DFT results

Crystal & Space group & Functional & Mean distance from I to its 10 nearest neighbours [Å] & Mean distance from Br to its 10 nearest neighbours [Å] \\
\hline
monoclinic ordered Sr$_{2}$OI$_{0.5}$Br$_{1.5}$ & Cm & DFT (r2SCAN) & 3.596 & 3.553 \\